Simulation summary

rhombohedral Bi2Se3 in R-3m, interstitial Ag by r2SCAN+rVV10 => shortest Ag–Se separation, defect charge +1 2.79 Å